DFT results

| Formula | Symmetry | Functional | Calculated reach of filled surface states into the gap [eV] |
|---|---|---|---|
| CaMgGeO4 | Pnma | a search for surface states (r2SCAN) | 0.10 |